Calculated properties

| Formula | System | Theory | Remark | Fermi level above the 4H-SiC VBM at which charge states +1 and 0 have equal formation energy [eV] |
|---|---|---|---|---|
| N-on-C substitutional center near the interface of SiO2 with the polar basal planes of 4H-SiC | 3.9 Å into the 4H-SiC from interface 1, the Si face, (0001), of 4H-SiC against SiO2 | TASK | one site in one model; one charge is only metastable; the same calculation in HSE06 missed its lab check | 3.15 |